Calculations on PdPtSe4 (space group P21/c) with MACE-MPA-0 (machine-learned potential) yield a formation energy of -0.25 eV atom⁻¹. Calculations on orthorhombic LaTiO3 (space group Pnma) with DFT (PBE) (remark: doubtful: it includes the strain energy of another functional's geometry) yield a formation energy of -3.27 eV atom⁻¹. With DFT (PBEsol), we obtain for ordered Sn0.1Ge0.7Si0.2 (space group R3m, no. 160) a formation energy of 0.05 eV atom⁻¹. With DFT (PBEsol), we obtain for GeO2 (space group P6422) a formation energy of -1.63 eV atom⁻¹. Measurements on GeO2 (phase not stated) find a formation enthalpy of -560.8 kJ/mol. With PET-OMat-S (machine-learned potential), we obtain for YInN2 (space group P4/mmm) a formation energy of -0.74 eV atom⁻¹. With DFT (LDA), we obtain for ordered Sn0.75Si0.25C (space group P-43m, no. 215) a formation energy of 0.62 eV atom⁻¹. Calculations on Hf2TiVO8 (space group Cm) with DFT (PBEsol) yield a formation energy of -3.15 eV atom⁻¹. With rev-vdW-DF2, we obtain for LiAlSi (space group P4/nmm) (remark: doubtful: it includes the strain energy of another functional's geometry) a formation energy of -0.16 eV atom⁻¹. Calculations on HfTiN (space group Cmmm) with AM05 (remark: doubtful: it includes the strain energy of another functional's geometry) yield a formation energy of -1.49 eV atom⁻¹. With DFT (r2SCAN), we obtain for SnGe7Si4 (space group P3m1, no. 156) a formation energy of 0.07 eV atom⁻¹. Calculations on Ti5NiBPb2 (space group Amm2, no. 38) with DFT (LDA) (remark: doubtful) yield a formation energy of -0.27 eV atom⁻¹. Calculations on PbSnI6 (space group R3) with PET-OMAD-S+D3(BJ) (machine-learned potential) yield a formation energy of -0.79 eV atom⁻¹. Calculations on Mn3Sn (space group P63/mmc) with MACE-MPA-0 (machine-learned potential) yield a formation energy of 0.09 eV atom⁻¹. Calculations on ordered In0.5Ga0.5AlSe3 (space group R3, no. 146) with MACE-MPA-0 (machine-learned potential) yield a formation energy of -0.57 eV atom⁻¹. Calculations on YLa (space group R3m, no. 160) with PET-OMat-S (machine-learned potential) yield a formation energy of 0.00 eV atom⁻¹. With DFT (LDA), we obtain for an isolated sheet of ordered In0.5Ga0.5Se (space group R3m, no. 160) (thickness 1 layer) (remark: doubtful: it includes the strain energy of another functional's geometry) a formation energy of -0.45 eV atom⁻¹. Calculations on AgAlTe2 (space group I-42d) with DFT (LDA) (remark: doubtful: it includes the strain energy of another functional's geometry) yield a formation energy of -0.28 eV atom⁻¹. Calculations on AlB3N4 (space group P-43m, no. 215) with revPBE yield a formation energy of -0.82 eV atom⁻¹. With DFT (LDA), we obtain for ordered Sc0.25In0.25Al0.25Ga0.25N (space group P2/m, no. 10) (remark: doubtful: it includes the strain energy of another functional's geometry) a formation energy of -1.01 eV atom⁻¹. With PET-OMat-S (machine-learned potential), we obtain for In2Al7Ni6 (space group R3, no. 146) a formation energy of -0.49 eV atom⁻¹. Calculations on ScLuLa2O6 (space group P3m1, no. 156) with DFT (PBE) yield a formation energy of -3.34 eV atom⁻¹. Calculations on AlGa2Li3SO5 (space group P1, no. 1) with PBE+D3(BJ) (remark: doubtful: it includes the strain energy of another functional's geometry) yield a formation energy of -2.03 eV atom⁻¹. Calculations on Mg3SeO6 (space group R-3) with rSCAN (remark: doubtful: it includes the strain energy of another functional's geometry) yield a formation energy of -2.19 eV atom⁻¹. With rev-vdW-DF2, we obtain for ordered Sn0.5Ge0.5Se0.75Te0.25 (space group Pm, no. 6) a formation energy of -0.29 eV atom⁻¹. Calculations on a sheet of Bi3Se4 (space group R-3m) (1 layer) with PBE+D3 yield a formation energy of -0.27 eV atom⁻¹. Calculations on GaS (space group R-3m, no. 166) with PBE+D3 (remark: doubtful: it includes the strain energy of another functional's geometry) yield a formation energy of -0.73 eV atom⁻¹. Experimentally, GaS (P63/mmc) has a formation enthalpy of -209.3 kJ/mol (298 K). Calculations on an isolated sheet of ReMoWS6 (space group Cm, no. 8) (thickness 1 layer) with rev-vdW-DF2 yield a formation energy of -0.72 eV atom⁻¹. Calculations on a sheet of MoPI (space group P63mc) (1 layer) with DFT (LDA) (remark: doubtful: it includes the strain energy of another functional's geometry) yield a formation energy of -0.03 eV atom⁻¹. Calculations on an isolated sheet of ordered SiAs0.5P0.5 with PBE+D3(BJ) (remark: doubtful: it includes the strain energy of another functional's geometry) yield a formation energy of -0.02 eV atom⁻¹. Calculations on fluorite-type Ga2Au with PBEsol+D3 (remark: doubtful: it includes the strain energy of another functional's geometry) yield a formation energy of -0.26 eV atom⁻¹. Calculations on ordered Ga0.2Al0.8P0.4Sb0.6 (space group R3m, no. 160) with DFT (PBEsol) yield a formation energy of -0.22 eV atom⁻¹. Calculations on SnBaF4 (space group P4/nmm, no. 129) with DFT (LDA) (remark: doubtful: it includes the strain energy of another functional's geometry) yield a formation energy of -3.29 eV atom⁻¹.